Simulation summary

DFT (PBEsol) run on Bi2Ge2O7 [C2/m, no. 12] finished: average electron effective mass = 0.52 m_0
M05 run on Cs2UO2Cl4 [C2/m, no. 12], +1.5% biaxial strain in the (010) plane finished: calculated E_g^dir = 5.033 eV
PBEsol+DMFT run on V5Te4 [I4/m, no. 87], +2.25% shear strain between [001] and [110] finished: maximum long-time d-shell magnetic moment in the paramagnetic phase = 0.514 Bohr magnetons, maximum instantaneous local moment of a d shell = 1.938 Bohr magnetons, QP mass enhancement = 1.697
MS0 run on In4Sn4BiSb3 [Cm] (remark: doubtful: it includes the strain energy of another functional's geometry) finished: energy relative to the P3m1 ordering = 0.574 meV/atom
SevenNet-0 (machine-learned potential) run on Hf8Pt [I4/mmm, no. 139] finished: formation energy per atom = -0.2 eV/atom
HSE06 hybrid DFT run on NaSrSbCl6 [P312, no. 149] finished: average electron effective mass = 1.13 m_0
HSE06+BSE run on Sr2AlNbO6 [C2/m, no. 12] finished: lowest direct exciton binding energy = 0.760 eV, index of refraction at 589 nm (excitons included) = 2.199
SevenNet-l3i5+D3(BJ) (machine-learned potential) run on ScNbO4 [I4_1/amd, no. 141] (remark: without LO-TO splitting) finished: highest optical phonon frequency at Γ = 927 cm⁻¹
r2SCAN meta-GGA run on Ta4NiCu3Al4 [Amm2], at 10 GPa finished: density of states N(E) averaged over approximately E_F ± 0.4 eV = 0.696 states/eV per atom
MACE-MPA-0 (machine-learned potential) run on NaCaCoH6 [F-43m] finished: incompressibility = 60 GPa
DFT-LDA run on NbNi2Pt3Al2 [P3m1, no. 156] finished: calculated E_g = 0.0 eV
r2SCAN meta-GGA run on B2Al5P7 [R3m, no. 160], at 8 GPa finished: volumetric strain = -6.827 %
SCAN run on BaAl2TiO6 [P4/mmm, no. 123] finished: calculated E_g = 0.6 eV
r2SCAN meta-GGA run on PbZn4Te5 [R-3m, no. 166] finished: formation energy per atom = -0.3 eV/atom
r2SCAN meta-GGA run on TiVO4 [Pmn2_1, no. 31], on the lattice of VWO4 finished: density of states N(E) averaged over approximately E_F ± 0.4 eV = 0.221 states/eV per atom, spin polarization ratio near the Fermi energy = 99.97 %, Voigt–Reuss–Hill shear modulus = 58.30 GPa, E_Hill = 143.9 GPa, largest on-site spin moment = 0.935 Bohr magnetons, ν_VRH = 0.234
DFT (PBEsol) run on Mo2Ta2S5Te3 [P3m1, no. 156] finished: largest on-site spin moment = 0.000 Bohr magnetons